DFT results

* HfZrTi₂Al₃ (Amm2): hybrid DFT (HSE06) DOS near E_F (about ±0.4 eV) 0.427 states/eV per atom
* Ru₂Co₅Ni₃ (P3m1), Fe_{Co} center (next to 9 Co and 3 Ru), Fe doping level: 6.67%: DFT (PBEsol) DOS near E_F (about ±0.4 eV) 1.222 states/eV per atom, spin polarisation of the electronic states near the Fermi level -28.81 %, net spin magnetic moment per cell 26.74 μB, maximum atom-resolved spin moment 1.918 μB